Simulation summary

When SnSi3 in P3m1 (on the lattice of GeSi3) is calculated with r2SCAN, the mean distance to the nearest neighbour is 2.325 Å and the mean distance from the Sn site to its 4 nearest neighbours is 2.451 Å.